1. CaLa2SnO6 in R3, no. 146: MACE-MPA-0 (machine-learned potential) formation energy -3.0 eV per atom
2. Mg2CdZn3S6 in P3m1, no. 156: DFT (LDA) formation energy -0.9 eV per atom
3. CoPt3 in R-3m, no. 166: PET-OMat-S (machine-learned potential) formation energy -0.1 eV per atom
4. TaWMo4 in P-3m1, no. 164: PET-OMat-S (machine-learned potential) formation energy -0.1 eV per atom
5. In2LuAlS6 in R3, no. 146: DFT (r2SCAN) formation energy -1.2 eV per atom
6. CdHgZnTe3 in Pmm2: DFT (r2SCAN) formation energy -0.4 eV per atom
7. Cu2HgSiSe4 in I-42m, no. 121: PBEsol+D3(BJ) formation energy -0.2 eV per atom
8. Fe4PdPt3 in C222: DFT (r2SCAN) formation energy -0.2 eV per atom
9. MoAl in Pmma, no. 51: DFT (r2SCAN) formation energy -0.1 eV per atom
10. ZnSiN2 in R3m, no. 160: r2SCAN+D3(BJ) formation energy -0.7 eV per atom
11. Rb2HfCl4Br2 in I4/mmm, no. 139: r2SCAN+rVV10+SOC (remark: doubtful: it includes the strain energy of another functional's geometry) formation energy -2.3 eV per atom
12. Ti2Si3C5 in R3m, no. 160: DFT-PBEsol formation energy -0.2 eV per atom
13. AgGaSnO4 in I-4, no. 82: r2SCAN+D3(BJ) formation energy -1.4 eV per atom
14. Sc2InGaN4 in Amm2, no. 38: DFT (r2SCAN) formation energy -1.0 eV per atom
15. Ti4Se5 in I4/m, no. 87: AM05 (remark: doubtful: it includes the strain energy of another functional's geometry) formation energy -1.1 eV per atom
16. CaMgBiH in P4/nmm, no. 129: DFT (r2SCAN) formation energy -0.6 eV per atom
17. YAgO2 in P63/mmc, no. 194: MS-PBEl formation energy -2.3 eV per atom
18. TiTaMo2O6 in R3, no. 146: SOGGA (remark: doubtful: it includes the strain energy of another functional's geometry) formation energy -2.1 eV per atom
19. Mg2AuCu in Fm-3m: DFT-PBEsol formation energy -0.3 eV per atom
20. La2Mn2O3Te2 in Immm, no. 71: optB86b-vdW (remark: doubtful: it includes the strain energy of another functional's geometry) formation energy -2.1 eV per atom
21. Na3AgBr3I in Cm, no. 8: DFT-PBEsol formation energy -1.2 eV per atom
22. TiPt2S6 in C2/m, no. 12: DFT (LDA) (remark: doubtful: it includes the strain energy of another functional's geometry) formation energy -0.9 eV per atom
23. Pb4ZnS3Se2 in I4mm, no. 107: DFT (r2SCAN) formation energy -0.6 eV per atom
24. KZn2AlS4 in I-42m, no. 121: vdW-DF-cx (remark: doubtful: it includes the strain energy of another functional's geometry) formation energy -1.0 eV per atom